Compound & Symmetry & Theory & Result \\
\hline
NaYSiO4 & Pnma & r²SCAN & formation energy relative to the convex hull 0.0 meV/atom; cohesion energy 6.25 eV per atom; crystallographic density Dx 3.70 g cm⁻³ \\
YCuGa & P-6m2 & r²SCAN & Drude plasma energy ħΩ_p 4.80 eV; Fermi-surface rms average of vF 5.77 ×10⁵ m/s; electrical resistivity times electron MFP 13.2 ×10⁻¹⁶ Ω m²; smallest intraband plasma frequency 3.88 eV; ωp,max 6.25 eV; ρλ product along the best axis 7.38 ×10⁻¹⁶ Ω m² \\
Y5SiS4 & I4/m & r²SCAN & modulus of rigidity 56.9 GPa; tensile modulus 141 GPa; negative ratio of transverse to axial strain 0.24; crystallographic density Dx 4.53 g cm⁻³; bulk modulus of elasticity 89.9 GPa; Ranganathan–Ostoja-Starzewski anisotropy index 0.90 \\
Mn2CoGaN & C2/m & r²SCAN & magnetic moment 0.00 μ_B/atom \\
Zn2Fe3RhO8 & R-3m & r2SCAN+U & principal EFG component Vzz at the Rh site 1.90 ×10²¹ V/m²; quadrupole asymmetry parameter for rhodium 0.00 \\
Ir2ZrAl & I4/mmm & r²SCAN & ⟨V_Bader⟩(Ir) 22.7 Å3; ⟨V_Bader⟩(Zr) 11.4 Å3; ⟨V_Bader⟩(Al) 6.3 Å3 \\
YMgZn4 & P6/mmm & r²SCAN & Y 4d PDOS at EF (states/eV/Y atom) 1.43; Zn 3d PDOS at EF (states/eV/Zn atom) 0.010 \\
Hf & Cmcm & r²SCAN & small-sphere absorption in water over the 400–700 nm range 13 μm²/μm³; small-sphere absorption in water over the 700–1350 nm range 4.7 μm²/μm³ \\
Cr3PtP4 & Pm & r²SCAN & Drude plasma energy ħΩ_p 2.13 eV; Fermi-surface rms average of vF 2.47 ×10⁵ m/s; electrical resistivity times electron MFP 28.4 ×10⁻¹⁶ Ω m²; smallest intraband plasma frequency 1.61 eV; ωp,max 2.64 eV; ρλ product along the best axis 18.3 ×10⁻¹⁶ Ω m² \\
ScNi2Pt & P4/mmm & r²SCAN & Sc 3d PDOS at EF (states/eV/Sc atom) 0.16; Ni 3d PDOS at EF (states/eV/Ni atom) 0.82; Pt 5d PDOS at EF (states/eV/Pt atom) 0.27 \\
BaSrAuGa & Amm2 & r²SCAN & formation energy -0.58 eV per atom \\
SrAl2Ge2 & Pnma & r²SCAN & Sr 4d PDOS at EF (states/eV/Sr atom) 0.023; Al 3p PDOS at EF (states/eV/Al atom) 0.010; Ge 4s PDOS at EF (states/eV/Ge atom) 0.003; Ge 4p PDOS at EF (states/eV/Ge atom) 0.065 \\
Ca3AuSn3Bi2 & P-62m & r2SCAN+rVV10 & Fermi-level density of states g(EF) in the presence of SOC 0.45 per eV per atom \\
Zr5TiAu2 & P-4m2 & r²SCAN & Zr 4d PDOS at EF (states/eV/Zr atom) 0.92; Ti 3d PDOS at EF (states/eV/Ti atom) 1.14; Au 5d PDOS at EF (states/eV/Au atom) 0.11 \\
C6H8ClNO2 & P-1 & r2SCAN+rVV10 & electron DOS effective mass 7.3 m_e; effective density of states in the conduction band at room temperature 5e+20 cm^-3; spacing of the two lowest CBs 0.05 eV; hole effective mass 2.6 m_e; valence-band density-of-states effective mass 3.0 m_e; effective density of states in the valence band at room temperature 1.3e+20 cm^-3 \\
LaMgNi2Ge2 & P-3m1 & r²SCAN & Ge 4s orbital occupancy per atom 1.5; Ge 4s-band center vs. EF (occupied states) -8.94 eV; Ge 4p orbital occupancy per atom 3.3; Ge 4p-band center vs. EF (occupied states) -3.08 eV \\
Sr4Mn2O7 & P21/c & r2SCAN+U & Mn 3d orbital occupancy per atom 5.0; manganese 3d band centre (filled states only, valence band top at zero) -3.32 eV; O 2p orbital occupancy per atom 5.2; oxygen 2p band centre (filled states only, valence band top at zero) -2.24 eV \\
LaAgIn2 & I4/mmm & r²SCAN & reflectivity (450 nm) 58 %; reflectivity (550 nm) 67 %; reflectivity (633 nm) 68 %; reflectivity (650 nm) 69 % \\
La4PtGa12 & Im-3m & r²SCAN & formation energy -0.66 eV per atom \\
MgZr4Te8 & C2/m & r2SCAN+rVV10 & formation energy -1.06 eV per atom \\
BaLa2Te4 & Cmcm & r2SCAN+rVV10 & average Ba Bader charge 1.44 e; average La Bader charge 1.75 e; average Te Bader charge -1.23 e \\
SrZnGe & P63/mmc & r²SCAN & Drude plasma energy ħΩ_p 1.39 eV; Fermi-surface rms average of vF 3.46 ×10⁵ m/s; electrical resistivity times electron MFP 112 ×10⁻¹⁶ Ω m²; smallest intraband plasma frequency 0.74 eV; ωp,max 1.62 eV; ρλ product along the best axis 85.9 ×10⁻¹⁶ Ω m² \\
Ta3Nb6W & P21/m & r²SCAN & principal EFG component Vzz at the W site -2.45 ×10²¹ V/m²; quadrupole asymmetry parameter for tungsten 0.94 \\
Y3InS6 & Pnnm & r²SCAN & elastic constant C11 125 GPa; elastic constant C12 69.2 GPa; elastic constant C13 48.7 GPa; elastic constant C22 148 GPa; elastic constant C23 51.1 GPa; elastic constant C33 157 GPa \\
La2PdZn4Ge3 & P-4m2 & r²SCAN & imaginary dielectric function ε2 (interband only) at 0.5 eV 32; imaginary dielectric function ε2 (interband only) at 0.75 eV 24; imaginary dielectric function ε2 (interband only) at 1 eV 31; imaginary dielectric function ε2 (interband only) at 1.25 eV 22; imaginary dielectric function ε2 (interband only) at 1.5 eV 24; imaginary dielectric function ε2 (interband only) at 2 eV 25 \\
Cs2VOF4·H2O & C2/c & r2SCAN+U & electron DOS effective mass 6.4 m_e; effective density of states in the conduction band at room temperature 4e+20 cm^-3; energy of the next same-spin conduction band above the lowest conduction band 0.01 eV; separation between the spin-up and spin-down conduction band minima 0.76 eV; valence-band density-of-states effective mass 23 m_e; effective density of states in the valence band at room temperature 2.7e+21 cm^-3 \\
Nb5Rh4Au & P4/mmm & r²SCAN & unscreened Drude plasma frequency ħω_p 5.98 eV; lowest unscreened intraband plasma energy over electric-field directions 5.03 eV; lowest plasmon frequency 10.24 eV; Q_LSP (−ε′/ε″) at 633 nm 0.11; percentage of solar radiation absorbed by an opaque slab 33 %; luminous transmittance T_lum for a 10 nm thin film 15 % \\
Au2SiTe3 & Cc & r2SCAN+rVV10 shifted to the HSE06 gap & refractive index at 589 nm in a direction 3° from the a axis 4.40; n (E ∥ b, λ = 589 nm) 4.75; refractive index n for 589 nm light polarised almost normal to the a–b plane 5.15 \\
Y4PtTeS2 & P2/m & r²SCAN & Fermi-level density of states g(EF) in the presence of SOC 0.62 per eV per atom \\
La2AuIn3 & Pmm2 & r²SCAN & In 5s orbital occupancy per atom 1.1; In 5s-band center vs. EF (occupied states) -5.90 eV; In 5p orbital occupancy per atom 2.1; In 5p-band center vs. EF (occupied states) -2.27 eV \\
Ba3Mg3Al8 & Immm & r²SCAN & reflectivity (450 nm) 63 %; reflectivity (550 nm) 59 %; reflectivity (633 nm) 60 %; reflectivity (650 nm) 59 % \\
Ba3Ga2Ge3 & Cmcm & HSE06 & calculated bandgap 0.00 eV \\